[GFN1-xTB (tight binding)] rhombohedral Al₄PAs₃ (R3m, No. 160): lowest ω_opt(Γ) (< 0 if imaginary) = 40.11 1/cm
[SevenNet-l3i5 (machine-learned potential)] osbornite (TiN), uniaxial [001] strain of -2%: lowest ω_opt(Γ) (< 0 if imaginary) = 476.6 1/cm
[PET-OMAD-S (machine-learned potential)] trigonal InAlBN₃ (P3m1, No. 156): lowest ω_opt(Γ) (< 0 if imaginary) = 103.8 1/cm
[PET-OMat-S (machine-learned potential)] hexagonal Cd₃Y₂Pb₃ (P-6m2, No. 187): lowest ω_opt(Γ) (< 0 if imaginary) = -44.66 1/cm
[SevenNet-l3i5+D3(BJ) (machine-learned potential)] rhombohedral Li₂GaAlGe₂ (R3m, No. 160), +3.6% shear deformation between [11-20] and [0001]: lowest ω_opt(Γ) (< 0 if imaginary) = 71.80 1/cm
[GFN1-xTB (tight binding)] trigonal In₆SbAs₂P₃ (P31m, No. 157), ε_biax = +2% in the (0001) plane, all other strains zero: lowest ω_opt(Γ) (< 0 if imaginary) = 31.23 1/cm
[PET-MAD-S 1.6 (machine-learned potential)] tetragonal SnO₂ (P4₂/mnm, No. 136), in the unit cell of PbO₂: lowest ω_opt(Γ) (< 0 if imaginary) = 132.3 1/cm
[GFN1-xTB (tight binding)] TiSi3Ge4 (P-43m): lowest ω_opt(Γ) (< 0 if imaginary) = 66.25 1/cm
[r²SCAN+rVV10] trigonal PtSe₂ (P-3m1, No. 164), in the unit cell of PtS₂ (remark: doubtful: it relaxed to a cell whose proportions differ from the given one's by over 8%): lowest ω_opt(Γ) (< 0 if imaginary) = 183.6 1/cm
[MEAM (force field)] orthorhombic MnFe₂ (Fmmm, No. 69): lowest ω_opt(Γ) (< 0 if imaginary) = 102.2 1/cm
[r2SCAN] cubic CsRbO (F-43m, No. 216): lowest ω_opt(Γ) (< 0 if imaginary) = 100.2 1/cm
[PBEsol] orthorhombic Pb₂SbNbO₆ (Amm2, No. 38): lowest ω_opt(Γ) (< 0 if imaginary) = -38.93 1/cm, mean electronic dielectric constant ε∞ = 6.410, long-wavelength index of refraction (isotropic average) = 2.532
[PET-OMat-S (machine-learned potential)] orthorhombic Cd₃PBi (Cmme, No. 67): lowest ω_opt(Γ) (< 0 if imaginary) = -70.01 1/cm
[PET-OMat-S (machine-learned potential)] orthorhombic FeV₄TaO₁₂ (Cmmm, No. 65) (remark: not the ground state): lowest ω_opt(Γ) (< 0 if imaginary) = -43.58 1/cm
[PBE] tetragonal AlBN₂ (P-4m2, No. 115), (100)-plane biaxial strain: +2%: lowest ω_opt(Γ) (< 0 if imaginary) = 412.6 1/cm, mean electronic dielectric constant ε∞ = 4.905, long-wavelength index of refraction (isotropic average) = 2.215
[PBE] trigonal MgCdZn₂S₄ (P3m1, No. 156): lowest ω_opt(Γ) (< 0 if imaginary) = 41.00 1/cm
[MACE-MPA-0+D3(BJ) (machine-learned potential)] tetragonal BaAl₂HfO₆ (P4/mmm, No. 123): lowest ω_opt(Γ) (< 0 if imaginary) = -179.6 1/cm
[PBEsol] hexagonal WC (P-6m2, No. 187): lowest ω_opt(Γ) (< 0 if imaginary) = 595.2 1/cm
[GFN1-xTB (tight binding)] 1T-NbSe₂ (P-3m1, No. 164), ε_biax = -1.5% in the (0001) plane, all other strains zero: lowest ω_opt(Γ) (< 0 if imaginary) = 113.4 1/cm
[LDA] InAlN2 (P3m1), -0.75% biaxial strain in the (0001) plane: lowest ω_opt(Γ) (< 0 if imaginary) = 142.1 1/cm
[PET-OMAD-S+D3(BJ) (machine-learned potential)] trigonal CdPbSSe (P3m1, No. 156), in the unit cell of CdHgSSe: lowest ω_opt(Γ) (< 0 if imaginary) = -48.64 1/cm
[LDA] GaSe, sheet: lowest ω_opt(Γ) (< 0 if imaginary) = 51.11 1/cm
[PBE] trigonal HgZnSe₂ (P3m1, No. 156): lowest ω_opt(Γ) (< 0 if imaginary) = 31.45 1/cm
[r2SCAN] tetragonal Tc₂Al (I4/mmm, No. 139), uniaxial [001] strain of -0.75%: lowest ω_opt(Γ) (< 0 if imaginary) = 271.2 1/cm